Calculated properties

With r2SCAN + harmonic transition-state theory, we obtain for a Si dangling bond (backed by three O) near the interface of SiO2 on Si0.75Ge0.25(110) strained to Si (4.3 Å into the amorphous SiO2 from interface 2, total charge 0, reaction: Si• + H2S → Si-SH + H) (remark: one path at one site in one model; the bonds that change differ from those named; an end point may not be fully relaxed; may include a change elsewhere in the stack; only one step of a longer route, starting from an intermediate; only H's modes are counted, with one too many at the saddle; no tunnelling; not checked against measurements) a kinetic isotope effect on the reverse rate, hydrogen over deuterium (at 125 °C) of 0.7 and a kinetic isotope effect on the reverse rate, hydrogen over deuterium (at 400 °C) of 0.9.
With r2SCAN + harmonic transition-state theory, we obtain for a Si dangling bond (backed by two O and one Si) near the interface of SiO2 on Si(111) (1.4 Å into the amorphous SiO2 from interface 1, total charge 0, reaction: Si-H + HF → Si-F + H2) (remark: one path at one site in one model; the products have a lower arrangement; only H's modes are counted; no tunnelling; not checked against measurements) a kinetic isotope effect on the reverse rate, hydrogen over deuterium (at 125 °C) of 1.8 and a kinetic isotope effect on the reverse rate, hydrogen over deuterium (at 400 °C) of 1.8.